First-principles data

| Compound | Symmetry | Functional | Remark | Formation enthalpy [eV/atom] |
|---|---|---|---|---|
| trigonal HfWSi2C4 | P3m1 | OFR2 | doubtful: it includes the strain energy of another functional's geometry | 0.0 |
| hexagonal Ta2BP | P63/mmc | PET-OMAD-S (machine-learned potential) | - | -0.9 |
| rhombohedral ordered Sc2SiTe0.25Se0.75 | R-3m | vdW-DF3-opt1 | doubtful: it includes the strain energy of another functional's geometry | -1.2 |
| orthorhombic Zr2PtPd | Pmn21 | LAK | doubtful: it includes the strain energy of another functional's geometry | -0.9 |
| hexagonal Sc6RhAs2 | P-62m | TM | doubtful: it includes the strain energy of another functional's geometry | -0.9 |
| monoclinic Mg3LaY2Zn6In3 | C2 | MACE-MPA-0 (machine-learned potential) | - | -0.3 |
| tetragonal BaRh4Sn6 | I-42m | r2SCAN | - | -0.6 |
| Y8Al | I4/mmm | PET-OMAD-S (machine-learned potential) | - | 0.0 |
| orthorhombic La2Cu3Ga | Fmmm | rev-vdW-DF2 | doubtful: it includes the strain energy of another functional's geometry | -0.3 |
| tetragonal MgZr2Ti | P4/mmm | PBEsol | - | 0.0 |
| monoclinic Hf3V2S10 | C2/m | rVV10 | - | -1.4 |
| triclinic Pd7Cu4In | P-1 | WC | doubtful: it includes the strain energy of another functional's geometry | -0.2 |
| KLiMnCl6 | P312 | PET-OMat-S (machine-learned potential) | - | -1.5 |
| orthorhombic VIr2Al8 | Immm | HSE06 | doubtful: it includes the strain energy of another functional's geometry | -0.7 |
| Ti2Pt6CuAg3 | Cm | r2SCAN | - | -0.5 |
| Nb6C5N | P-31m | PET-OMat-S (machine-learned potential) | - | -0.6 |
| hexagonal Mg3Y3Ir2Au | P-62m | r2SCAN | - | -0.7 |
| cubic Al12Si | Im-3 | rev-vdW-DF2 | doubtful: it includes the strain energy of another functional's geometry | 0.1 |
| trigonal BaCa2ScTi2O9 | P-3m1 | PBEsol | - | -3.1 |
| tetragonal Hf2Sn | I4/mmm | rev-vdW-DF2 | doubtful: it includes the strain energy of another functional's geometry | -0.3 |
| cubic Ba2ZnSn | Fm-3m | HSE06 | doubtful: it includes the strain energy of another functional's geometry | -0.5 |
| monoclinic Sn2PtSe6 | C2/m | r2SCAN+D3(BJ) | - | -0.5 |
| monoclinic Ba2WO3F4 | Cc | LDA | doubtful: it includes the strain energy of another functional's geometry | -3.7 |
| tetragonal Cs2MgCl4 | I4/mmm | LDA | - | -2.4 |